DFT results

[PBEsol] Sn2Ge3S2Te3 (space group Cm), -1% uniaxial strain along [100]: volume = 25.1 Å³ per atom
[MGGAC] Zn2MgSSe2 (space group Cm), on the lattice of CdZn2SSe2: computed direct gap E_g,dir = 3.053 eV
[MS1] Ni2Sc2Si (space group Immm), -2.25% biaxial strain in the (001) plane: average DOS within approximately ±0.2 eV of the Fermi level = 0.756 states/eV per atom, E_strained − E_unstrained = 14.02 meV atom⁻¹, mean biaxial stress (tension positive) = -6.478 GPa
[r2SCAN] GeSi7 (space group Pmm2), +3% uniaxial strain along [001]: E_strained − E_unstrained = 7.543 meV atom⁻¹, tension-positive uniaxial stress = 4.054 GPa
[HSE06] IrCoRuW (space group Pmmm) (remark: doubtful: the cells may be in different spin or electronic states, so their differences needn't come from the stated change): enthalpy of formation = 0.00 eV atom⁻¹
[BEEF-vdW] Hg3CdMgS5 (space group R3m), -1.5% biaxial strain in the (10-10) plane: E_strained − E_unstrained = 2.694 meV atom⁻¹, mean biaxial stress (tension positive) = -1.019 GPa
[PBEsol] HgCu2CdBa (space group F222): a = 6.274 Å, length of lattice vector b = 6.292 Å, density = 8.643 g/cm³, mean NN distance = 2.742 Å, average nearest-neighbor distance around Hg (CN = 4) = 2.731 Å
[r2SCAN] Al3TaTi2 (space group Cmmm): enthalpy of formation = -0.41 eV atom⁻¹
[r2SCAN] NiWTi2 (space group Fm-3m): computed band gap = 0.00 eV
[PBEsol] AgRb2CsF4 (space group Imm2): lowest zone-center optical phonon frequency (negative if imaginary) = 32.02 1/cm, ε_∞ (isotropic average) = 2.545, directionally averaged long-wavelength refractive index = 1.595
[r2SCAN] InScN2 (space group C2/m), +2.4% uniaxial strain along [001], other dimensions held: mean NN distance = 2.284 Å, distance from nitrogen to the closest atom in its first coordination shell = 2.257 Å, largest N–ligand distance in the first coordination shell = 2.393 Å
[PBEsol+D3] Ca3BaH4N4 (space group I4mm): volume = 12.7 Å³ per atom
[mTASK] Zn2STe (space group R3m): computed direct gap E_g,dir = 1.798 eV
[HISS] HgGaAlS3Se (space group P1), -2% biaxial strain in the (010) plane: computed direct gap E_g,dir = 2.974 eV
[MACE-MPA-0+D3(BJ) (machine-learned potential)] Sr2AsPS6 (space group R3): bulk modulus K = 29 GPa
[LDA] 1T-ZrTe2 (space group P-3m1), +4.5% uniaxial strain along [1-100], other dimensions held (remark: without LO-TO splitting): maximum zone-center phonon frequency (no LO-TO splitting) = 212 1/cm